When C2N2O6Se2 in C2/c is calculated with rVV10, the electron effective mass is 0.83 m₀.
When Cd5HgS3Te3 in Cm (+1.6% biaxial strain in the (001) plane, other dimensions held) is calculated with HLE17, the electron effective mass is 0.13 m₀.
When Ca2CdZnO2S2 in P3m1 is calculated with rVV10, the electron effective mass is 0.27 m₀.
We ran vdW-DF-cx on Ba2CaTe3 in P-3m1 and found that its electron effective mass is 0.31 m₀.
When La2TaNbO8 in C2 (+1.6% biaxial strain in the (100) plane, other dimensions held) is calculated with HSE06 (remark: doubtful), the electron effective mass is 1.11 m₀.
When B2S2O9 in C2 (+1.5% biaxial strain in the (001) plane) is calculated with mTASK, the electron effective mass is 0.96 m₀.
We ran LDA on orthophosphoric acid in Cm (at 1 GPa) (remark: doubtful: it relaxed to a cell whose proportions differ from the given one's by over 8%) and found that its electron effective mass is 0.48 m₀.
When In3AlO6 in Cmc21 is calculated with r²SCAN, the electron effective mass is 0.22 m₀.